According to HSE06, AuPt3 (I4/mmm) has a density of states within about 0.2 eV of the Fermi level of 0.972 states/eV per atom and a mean Fermi velocity of 4.090 10⁵ m/s.